Computed values

compound  case  method  remark  ΔEel(doublet → quartet) [eV]
gaseous TaCl(OMe)  name: chloro(methoxo)tantalum  r2SCAN-D4//ωB97X-D3(BJ)  a ground state's spin is unsure  -0.06